copper dialuminide (CuAl2) [I4/mcm], C16 phase, under uniaxial tensile stress along [110]; r2SCAN; small-strain Young's modulus: 171 GPa